Calculated properties

According to r2SCAN+U, the (0001) surface plane of nickel(III) fluoride (NiF3) (R-3) (top layer half a layer of Ni, then 3 F) (remark: The electron affinity lies outside the usual range, so it may be wrong) has an outer atoms move out from slab middle (Ni) of -1.98 Å.
At the r2SCAN level, the (010) surface of NaHoGeO4 (Pnma) (ending in half a plane of Na over O, from the bulk band edges) (remark: 4f levels left out) shows an electron affinity of 2.14 eV.
At the r2SCAN with HSE06 band edges level, a N atom occupying an O lattice site in calcium metavanadate (CaV2O6) (C2/m) (site 4i at 0.25 0 0.4) (remark: further charges may be stable) shows a zero phonon line (hole capture at charge -1) of 2.28 eV, a relaxation energy (hole capture at charge -1) of 0.86 eV, a mean phonon energy (hole capture at charge -1) of 65 meV, a lower bound on the Huang Rhys factor (hole capture at charge -1) of 13.2, a classical barrier to nonradiative capture (hole capture at charge -1) of 0.60 eV and an emission peak if radiative (hole capture at charge -1) of 1.43 eV.
At the r2SCAN level, the (51-1) surface plane of V8Cr2Ir (C2/m) (top layer V8Cr2Ir, then V8Cr2Ir) shows a tensile surface stress averaged over directions of 3.2 N/m.
According to r2SCAN with HSE06 band edges, an Al atom occupying a Zn lattice site in ZnBe3Te4 (P-43m) has a transition level above valence band (+1/-1) of 2.48 eV and a transition level below conduction band (+1/-1) of 0.23 eV.
At the r2SCAN+U level, the (001) surface of K2Co(HPO3)2·2H2O (C2/m) (ending in H over O) shows a tensile surface stress averaged over directions of 0.1 N/m.
According to r2SCAN, a defect pair of substitutional Sb and the Cl interstitial in c-elemental silicon (remark: Sb_Si–Cl_i(+2) is lower with its parts further apart) has a metastable transition level above valence band (+2/+1) of 0.42 eV.
At the r2SCAN level, the (101) surface plane of ErCoGa5 (P4/mmm) (top layer half a layer of Er, then Ga) shows an outer atoms move out from slab middle (Er) of -0.10 Å.
At the r2SCAN with HSE06 band edges level, a F atom occupying an O lattice site in BaSi(PO4)2 (C2/m) (site 4i at 0.32 0 0.88) (remark: further charges may be stable) shows a transition level above valence band (+1/-1) of 4.20 eV and a transition level below conduction band (+1/-1) of 3.20 eV.
According to HSE06, a defect pair of a F atom occupying an O lattice site and the H interstitial in hafnium zirconate (HfZrO4) (Pc) (an ordered alloy) has a binding energy (positive if they attract) (Fermi level at the host's own trapped hole's level) of -0.09 eV, a binding energy (positive if they attract) (Fermi level at mid-gap) of -0.09 eV, a binding energy (positive if they attract) (Fermi level at the conduction band's bottom) of 0.77 eV and a binding energy (positive if they attract) (between neutral defects) of 2.81 eV.
According to r2SCAN+rVV10, the (100) surface of Ga(NH3)F3 (Aem2) (ending in half a plane of F over H) has a filled surface states above valence top of 0.59 eV and a tensile surface stress averaged over directions of 0.7 N/m.
According to r2SCAN with HSE06 band edges, interstitial H in CoP3 (Im-3) (remark: further charges may be stable) has a transition level above valence band (+1/-1) of 0.05 eV and a transition level below conduction band (+1/-1) of 0.14 eV.